Simulation summary

| formula | symmetry | case | method | remark | result |
|---|---|---|---|---|---|
| In7IrVO8 | No. 216 | Mössbauer signal from 193Ir nuclei | DFT (r2SCAN) | - | iridium isomer shift referenced to metallic iridium -0.52 mm/s |
| Sr2SiS4 | No. 62 | - | DFT (r2SCAN) | - | average Bader charge of Sr 1.59 e; average Bader charge of Si 2.74 e; average Bader charge of S -1.48 e |
| YbRhSn | P-62m | - | DFT (r2SCAN) | - | Sn 5s orbital occupancy per atom 1.2; centre of gravity of the occupied Sn 5s states with respect to the Fermi energy -7.79 eV; Sn 5p orbital occupancy per atom 2.5; centre of gravity of the occupied Sn 5p states with respect to the Fermi energy -2.97 eV |
| Ti2Rh5Ir | No. 38 | - | DFT (r2SCAN) | - | L* (CIELAB colour) 84; a* -2; CIELAB b* (+ yellow, − blue) -3; C* value in CIELAB color space 4 |
| K2Cu3RhF12 | No. 5 | - | DFT (r2SCAN) | - | energy separation to the next valence band of the same spin 0.01 eV |
| La12AgAl3 | No. 123 | - | DFT (r2SCAN) | - | average QTAIM atomic volume of La 29.4 Å³; average QTAIM atomic volume of Ag 35.3 Å³; average QTAIM atomic volume of Al 36.1 Å³ |
| C10H12O2 | No. 2 | - | r2SCAN+rVV10 | - | CBM effective mass 2.20 mₑ |
| SmIrSb | No. 62 | - | DFT (r2SCAN) | - | ε_2 at 0.5 eV excluding the intraband (Drude) term 42; ε_2 at 0.75 eV excluding the intraband (Drude) term 25; ε_2 at 1 eV excluding the intraband (Drude) term 21; ε_2 at 1.25 eV excluding the intraband (Drude) term 16; ε_2 at 1.5 eV excluding the intraband (Drude) term 15; ε_2 at 2 eV excluding the intraband (Drude) term 12 |
| C19H18FNO | No. 4 | - | r2SCAN+rVV10 | - | effective hole mass along a direction 2° from the a axis 23 mₑ; hole effective mass along the b axis 27 mₑ |
| Ca2Ni5Zn5 | No. 47 | - | DFT (r2SCAN) | - | shortest Ni–Zn distance 2.44 angstrom; d_NN(Zn–Zn) 2.52 angstrom; shortest Ca–Zn distance 2.85 angstrom |
| C14H11ClN4O2S | P-1 | - | r2SCAN+rVV10 | - | average QTAIM atomic volume of C 10.1 Å³; average QTAIM atomic volume of H 5.5 Å³; average QTAIM atomic volume of O 17.4 Å³; average QTAIM atomic volume of N 15.1 Å³; average QTAIM atomic volume of S 5.8 Å³; average QTAIM atomic volume of Cl 29.6 Å³ |
| La2As4O9 | No. 2 | - | DFT (r2SCAN) | - | La 5d orbital occupancy per atom 1.1; centre of gravity of the occupied La 5d states with respect to the top of the valence band -3.27 eV; La 4f orbital occupancy per atom 0.2; centre of gravity of the occupied La 4f states with respect to the top of the valence band -2.28 eV; As 4s orbital occupancy per atom 1.3; centre of gravity of the occupied As 4s states with respect to the top of the valence band -6.92 eV |
| CaTaNb2O8 | Cmmm | - | DFT (r2SCAN) | - | magnitude of m_s(Nb) with SOC 0.23 μB; total spin magnetization with SOC 1.00 μB per formula unit |
| potassium manganese trichloride | No. 62 | - | r2SCAN+U | - | average volume per atom 24.6 Å3/atom |
| CaPd5Si | No. 123 | - | DFT (r2SCAN) | - | reflectance at 450 nm 51 %; reflectance at 550 nm 53 %; reflectance at 633 nm 53 %; reflectance at 650 nm 53 % |
| NaBi(CO3)2 | No. 15 | - | DFT (r2SCAN) | - | energy above hull (E_hull) 21 meV per atom; cohesive energy per atom 5.14 eV per atom; volumetric mass density 4.72 g/cc; heat of formation with spin-orbit effects included -1.525 eV per atom |
| Ca9Y3Co4O24 | No. 1 | - | r2SCAN+U | - | effective mass of holes at 28° to the ac-plane normal 7.8 mₑ; m*_h (6° off [011]) 17 mₑ; effective hole mass along a direction 5° from the a axis 25 mₑ |
| Ti2SiSb3 | No. 115 | - | DFT (r2SCAN) | - | L* (CIELAB colour) 80; a* 1; CIELAB b* (+ yellow, − blue) 3; C* value in CIELAB color space 3 |
| MnFeCoSb | No. 216 | - | DFT (r2SCAN) | - | unscreened free-carrier plasma energy ħω_p 4.01 eV; energy of the lowest-lying plasmon 20.19 eV; α_s (opaque sample) 51 %; visible light transmission (VLT) through a 10 nm film 20 %; mean imaginary part of the interband dielectric function from 800 to 2500 nm 15 |
| CuAu4Sn | No. 47 | - | DFT (r2SCAN) | elastically unstable | second-order elastic constant C11 123 GPa; second-order elastic constant C12 116 GPa; second-order elastic constant C13 114 GPa; second-order elastic constant C22 111 GPa; second-order elastic constant C23 112 GPa; second-order elastic constant C33 127 GPa |
| TlUH2F8 | No. 2 | - | r2SCAN+rVV10 | - | shortest H–F distance 0.96 angstrom; shortest U–F distance 2.05 angstrom; shortest Tl–F distance 2.77 angstrom |
| Ir2InSi | No. 10 | - | DFT (r2SCAN) | - | ħω_p 5.91 eV; rms band velocity at the Fermi level 10.5 ×10⁵ m/s; ρ_0 × λ 15.1 ×10⁻¹⁶ Ω m²; smallest principal plasma frequency 5.25 eV; largest principal plasma frequency 6.84 eV; resistivity–mean free path product along the best axis 11.4 ×10⁻¹⁶ Ω m² |
| Mn(O2)2 | No. 10 | - | DFT (r2SCAN) | - | magnetic polarization J 0.67 T; spin polarisation at the Fermi level 100 % |
| SrCu4Al4 | No. 87 | - | DFT (r2SCAN) | - | unscreened free-carrier plasma energy ħω_p 3.08 eV; lowest principal unscreened plasma frequency 2.64 eV; energy of the lowest-lying plasmon 12.50 eV; plasmonic quality factor −ε_1/ε_2 at 633 nm 0.09; α_s (opaque sample) 39 %; visible light transmission (VLT) through a 10 nm film 17 % |